| Compound | Space group | System | Theory | Remark | Result |
|---|---|---|---|---|---|
| PbZrO3 | Pbam | Ta on Zr's site | DFT-r2SCAN | this charge state isn't settled | distance from the Ta atom to its nearest neighbour, O (charge +1) 1.94 Å; displacement of the Ta atom from the lattice site (charge +1) 0.01 Å; distance from the Ta atom to its nearest neighbour, O (charge -4) 1.98 Å; displacement of the Ta atom from the lattice site (charge -4) 0.20 Å |
| zircon (ZrSiO4) | - | Ta at an interstitial site (Ta_i) | DFT-HSE06 | this charge state isn't settled | distance from the Ta atom to its nearest neighbour, O (charge -2) 2.19 Å; distance from the Ta atom to its nearest neighbour, O (charge -3) 2.19 Å |